DFT results

Crystal, Space group, Case, Method, Remark, CBM effective mass [m₀]
karrooite (MgTi2O5), "Cmcm, orthorhombic", "(100) in-plane biaxial strain of +2%, no out-of-plane cell relaxation", optB88-vdW, doubtful, 1.89
CaZrO3, "Pnma, orthorhombic", -, DFT (LDA), -, 0.83
ordered Hf0.5Zr0.5O2, "Pc, monoclinic", "(100) in-plane biaxial strain of +2%, no out-of-plane cell relaxation", DFT (LDA), -, 1.32
PbCdSe2, P3m1, -, rev-vdW-DF2, doubtful, 0.36